First-principles data

compound; symmetry; case; functional; remark; result
CsPbI2Br perovskite; P4/mmm; -; WC; -; theoretical electronic band gap 1.3 eV
Na2Cd3Te4; P-43m; -; PBE+D3(BJ); -; formation energy -0.5 eV/atom
rock-salt ZrN; Fm-3m, No. 225; -; r2SCAN+rVV10; -; D(E) averaged from about 0.2 eV below to about 0.2 eV above EF 0.330 states/eV per atom
BiTlCl4; Cmmm, No. 65; -; GGA-PBEsol; -; volume 34 Å³/atom
TiGa2O5; C2/c, No. 15; uniaxially strained by -0.8% along [010]; optB88-vdW; doubtful; hole effective mass (harmonic mean over directions) 1.156 m₀
SnSi5; P3m1, No. 156; -; GGA-PBEsol; -; formation energy 0.1 eV/atom
Ta4WTi2C7; Cm; -2.4% biaxial strain in the (001) plane; GGA-PBE; -; "strain energy 25.86 meV atom⁻¹; mean in-plane stress σ∥ (positive = tensile) -16.32 GPa"
Ta2S5; Pbam, No. 55; under 3 GPa pressure; GGA-PBEsol; -; volume 23 Å³/atom